HSE03 predicts that CdMnTe2 (space group P3m1, trigonal) (remark: not the ground state) has a largest spin moment on one atom of 4.497 μB. GGA-PBE gives NbMnCo3Cu3 (space group P-4m2) a largest spin moment on one atom of 3.438 μB. GGA-PBE predicts that Hf2MnGa3 (space group Pbcm, orthorhombic) has a largest spin moment on one atom of 2.960 μB. r²SCAN+rVV10 predicts that BiFeO3 (space group R3m, rhombohedral) has a largest spin moment on one atom of 3.951 μB. In the lab, BiFeO3 (R3c) shows an ordered moment of 3.75 μB (for Fe).